Within HSE06 hybrid DFT, perovskite SrBiO3 is found to have a magnetic moment of 0.00 μB per atom.